{"formula": "Ir", "sg": "Fm-3m", "case": "defect pair formed by two off-centre O-on-Ir substitutionals, 108-site supercell, 3.05 Å apart, on lattice sites 3.85 Å apart, sharing no host neighbours, each O beside 3 Ir", "xc": "RPBE on rescaled r2SCAN geometries", "remark": "the same calculation in r2SCAN missed its lab check on indium's pairs in Cu and Ag; may include binding to the vacancy beside O; the interaction reaches far, so further shells and periodic images may matter", "binding energy (positive if they attract) [eV]": 0.303}
{"formula": "Si", "sg": "Fd-3m", "case": "ordered alloy with B substituting for 1 of 32 Si atoms, neutral Si31B cell of symmetry I-43m, in tension along [111], other stresses relaxed", "xc": "r2SCAN meta-GGA", "true tensile stress (at 15% tensile strain) [GPa]": 21.0, "true tensile stress (at 16.2% tensile strain) [GPa]": 21.6, "true tensile stress (at 16.9% tensile strain) [GPa]": 21.7}
{"formula": "δ-AuSn", "sg": "P63/mmc", "case": "r2SCAN structure", "xc": "HSE06 hybrid DFT", "product ρλ of resistivity and mean free path (constant mean free path, along a) [×10⁻¹⁶ Ω m²]": 10.4, "product ρλ of resistivity and mean free path (constant mean free path, along c) [×10⁻¹⁶ Ω m²]": 12.3, "product ρλ of resistivity and mean free path (constant mean free path, from the conductivity's mean over directions) [×10⁻¹⁶ Ω m²]": 11.0}
{"formula": "a-InGaZnO4 cooled at a rate of 270 × 10¹² K/s", "case": "O atom (bonded to 1 In and 3 Zn; 2.90 Å from the defect) at interstitial H (charge -1; as H on metal; nearest metals Zn at 1.7 Å, In at 1.9 Å, Zn at 2.6 Å, Ga at 2.8 Å and Ga at 3.0 Å)", "xc": "LAK on r2SCAN geometries", "remark": "such values missed their lab check; a learned potential made the glass; usually not the lowest form at this charge", "quadrupole coupling C_Q of ¹⁷O [MHz]": -2.21}
{"formula": "the Σ55 (756)[11-2] symmetric tilt grain boundary in bcc Nb", "xc": "LAK + Landauer transport", "remark": "the same calculation in r2SCAN missed its lab check", "specific resistance [fΩ m²]": 0.514, "mean electron reflection probability [%]": 48.7, "Landauer conductance per area [×10¹⁵ S/m²]": 0.9474}
{"formula": "AlI + O channel of gas-phase AlOI dissociation", "xc": "PBE0-D3(BJ)//ωB97X-D3(BJ)", "remark": "not checked against measurements", "bond dissociation energy at 0 K [eV]": 4.25}
{"formula": "dissociation of adsorbed CH3NCH2 into adsorbed CH3NCH and an adsorbed H atom on Si-terminated MnP-type RhSi(011) (axes b < a < c)", "xc": "RPBE//rev-vdW-DF2", "remark": "not checked against measurements", "reaction energy (each species adsorbed separately) [eV]": 0.06}
{"formula": "short-circuited metal-insulator-metal stack (metal: Al(111), insulator: wurtzite Al0.67Sc0.33N(0001))", "case": "12 cation planes thick, ordered alloy with zigzag chains of the rarer cation, fcc Al strained to fit the film, abrupt single-domain model", "xc": "RPBE on r2SCAN+rVV10 geometries", "remark": "the same calculation in r2SCAN+rVV10 missed its lab check; an electrode reconstructed; includes any change in the interface's bonding", "change in the electron barrier on polarization switching (pointing away from the electrode minus toward it) [eV]": -0.18}
{"formula": "reaction Ru(Me-amd)2(CO)2* → Ru(Me-amd)2(CO)* + CO* on Ru(10-15)", "case": "Me-amd: N,N'-dimethylacetamidinate", "xc": "RPBE//rev-vdW-DF2", "remark": "this method puts whole depositions too far uphill", "reaction energy (each species adsorbed separately) [eV]": -1.18}
{"formula": "amorphous In-Ga-Zn-O (In:Ga:Zn = 2:2:1)", "case": "O atom (bonded to 1 In and 2 Ga; 3.80 Å from the defect) at interstitial H (charge -1; as a hydroxyl; nearest metals Ga at 2.3 Å, In at 2.7 Å, Ga at 2.9 Å, In at 2.9 Å and Ga at 2.9 Å)", "xc": "LAK on r2SCAN geometries", "remark": "such values missed their lab check; a learned potential made the glass; metals trap two of the electrons, and in HSE06 such forms are almost never as stable as charge +1", "quadrupole coupling C_Q of ¹⁷O [MHz]": 4.83}
{"formula": "SiH2(NHtBu)2 adsorbed on hydroxylated α-Al2O3(0001), with 15.3 bridging OH per nm²", "case": "coverage 0.73 per nm², intact", "xc": "RPBE-D3//r2SCAN+rVV10", "remark": "not checked against measurements", "adsorption energy (negative if bound) [eV]": -1.07}
{"formula": "gaseous Ti(NMe2)", "case": "name: (dimethylamido)titanium", "xc": "r2SCAN-D4//ωB97X-D3(BJ)", "remark": "not checked against measurements", "anion vertical detachment energy [eV]": 0.51}
{"formula": "4H-SiC", "sg": "P63mc", "case": "Cr on Si's site, on the 2b site with 4 C neighbours at a mean 1.89 Å", "xc": "HSE06 hybrid DFT", "remark": "a charge may not be stable; this method missed its lab check", "highest stable charge [e]": 1, "lowest stable charge [e]": -2}
{"formula": "first intermediate in the aqueous cleavage of the Si-N bond of Si(NHSiH3)2F-NHSiH3 (a cluster model of silicon nitride) by HF2⁻ with NH4⁺", "case": "3 further explicit waters, etchant at 1 mol/L, its parts already together, associative path; at this point: adduct", "xc": "B3LYP-D4/C-PCM", "Si-N distance (bond to the leaving group) [Å]": 1.728}
{"formula": "gas-phase reaction Al(C2H5)F2 → AlHF2 + C2H4", "xc": "PBE0-D3(BJ)", "remark": "the same calculation in ωB97M-V missed its lab check on main-group barriers", "activation enthalpy at 298 K (one step) [kJ/mol]": 159.2, "activation entropy at 298 K and 1 bar (one step) [J/(mol K)]": -21}
{"formula": "a-SiO2 slab with 4.1 surface OH per nm²", "case": "reaction Ru(PhEt)(Et-chd) → Ru(PhEt)* + Et-chd (with further changes of bonds; Ru(PhEt)(Et-chd) = (1-ethyl-1,4-cyclohexadiene)(ethylbenzene)ruthenium), 1.45 nm² cell", "xc": "rev-vdW-DF2//r2SCAN+rVV10", "remark": "not checked against measurements; one patch of a glass that a learned potential made; other bonds change too; the slab has a lower form", "reaction energy (from the separated reactants to the separated products) [eV]": 0.88}